Simulation summary

formula; symmetry; case; functional; 50% quantile of the κ_L-weighted phonon frequency distribution [cm-1]; 90% quantile of the κ_L-weighted phonon frequency distribution [cm-1]
monoclinic Ge2TeSe; Pm; at a temperature of 300 K; r2SCAN+rVV10; 56; 126
Ir2S3; R-3c; at 300 K; r2SCAN; 83; 136
orthorhombic AuAgBa4O6; Cmcm; at a temperature of 300 K; r2SCAN; 43; 127
Zn2SnGeAs4; I-4; at 300 K; r2SCAN; 42; 101
cubic InNiNb; F-43m; at a temperature of 600 K; r2SCAN; 79; 173
tetragonal MgP2; P43212; at a temperature of 300 K; r2SCAN; 55; 102
hexagonal AlCdGd3S7; P63; at a temperature of 300 K; r2SCAN; 33; 82
monoclinic SnSr2O2Se2; C2/m; at a temperature of 600 K; r2SCAN; 52; 353
trigonal PdMgTeO6; P-31c; at a temperature of 600 K; r2SCAN; 103; 181
monoclinic RhCrBr6; C2; at a temperature of 300 K; r2SCAN+U+rVV10; 40; 104
GaAsO4; I41md; at 300 K; r2SCAN; 104; 251
cubic Ni2CsF6; Fd-3m; at a temperature of 300 K; r2SCAN+U; 103; 347
SnNb2O6; R3m; at 300 K; r2SCAN; 81; 397
ferroelectric orthorhombic hafnia; -; at a temperature of 600 K; r2SCAN; 73; 349
trigonal Ca3TeS2; P-3m1; at a temperature of 300 K; r2SCAN+rVV10; 72; 175
NaMnP; P4/nmm; at 600 K; r2SCAN; 70; 153
Ca2NiWO6; P21/c; at 300 K; r2SCAN+U; 70; 202
orthorhombic erbium chromite; -; at a temperature of 300 K; r2SCAN+U; 64; 251
AgZnGaTe3; Cm; at 300 K; r2SCAN+rVV10; 25; 73
rhombohedral NiCa4O6; R-3c; at a temperature of 600 K; r2SCAN+U; 98; 333
trigonal Ga2Ca2Se2S3; P-3m1; at a temperature of 600 K; r2SCAN+rVV10; 63; 122
zinc rhodium oxide spinel; -; at a temperature of 300 K; r2SCAN; 80; 207
beta-lanthanum disulfide; -; at a temperature of 300 K; r2SCAN; 52; 130
orthorhombic CrLa2SbO7; Imma; at a temperature of 300 K; r2SCAN+U; 60; 201